Calculated properties

clean (1̄11)-oriented monoclinic ZrO₂ surface, B atom (in B2H6; bonded to 4 H, and to Zr of the surface) of reacted B2H6 (rearranged), adsorbed at a surface density of 0.75 × 10¹⁴ per cm² | r2SCAN+rVV10 (remark: other products may be lower) | shortest bond length B-H: 1.19 Å | longest bond length B-H: 1.28 Å | bond length B-Zr (to the surface): 2.71 Å | height above the adsorbate-free surface's top heavy atom: 1.3 Å
O(2×2)/Ru(0001) surface with hcp-site O at 1/4 ML coverage, B atom (bonded to 4 H and B) of intact adsorbed B2H6, adsorbed at a surface density of 0.99 × 10¹⁴ per cm² | r2SCAN+rVV10 (remark: at best metastable, as a reacted form is lower) | shortest bond length B-H: 1.19 Å | longest bond length B-H: 1.33 Å | bond length B-B: 1.74 Å | height above the adsorbate-free surface's top heavy atom: 2.5 Å
clean Ge(100)-p(2×2) with buckled dimers, B atom (in B2H6; bonded to 3 H, and to Ge of the surface) of reacted B2H6 (rearranged), adsorbed at a surface density of 0.78 × 10¹⁴ per cm² | r2SCAN+rVV10 (remark: other products may be lower) | shortest bond length B-H: 1.19 Å | longest bond length B-H: 1.33 Å | bond length B-Ge (to the surface): 2.08 Å | height above the adsorbate-free surface's top heavy atom: 1.7 Å
(0001)-oriented α-Al₂O₃ with its surface hydroxylated to 15.3 bridging OH per nm², B atom (bonded to 3 H, and to O of the surface) of intact adsorbed BH3, adsorbed at a surface density of 0.73 × 10¹⁴ per cm² | r2SCAN+rVV10 | shortest bond length B-H: 1.21 Å | longest bond length B-H: 1.22 Å | bond length B-O (to the surface): 1.58 Å | height above the adsorbate-free surface's top heavy atom: 1.6 Å
Si(100)-(2×1), with one OH and one H on each dimer, and every OH on the same side of the row, B atom (bonded to 3 H, and to O of the surface) of intact adsorbed BH3, coverage 0.85 per nm² | r2SCAN+rVV10 | shortest bond length B-H: 1.20 Å | longest bond length B-H: 1.22 Å | bond length B-O (to the surface): 1.62 Å | height above the adsorbate-free surface's top heavy atom: 1.0 Å